DFT results

Compound, Space group, System, Method, ⁷⁵As nuclear quadrupole coupling constant [MHz], N↑ − N↓ in the atom's Voronoi cell [electrons]
zinc-blende GaAs, F-43m, "Co on Ga's site, charge -1, spin 3/2, about Td symmetry, nucleus: As with 1 Co at 2.42 Å and 3 Ga at 2.43 Å, 2.42 Å from the atom with the most spin, mean of 4 alike", DD-PBE0 on HSE06 geometries, -67.7, 0.067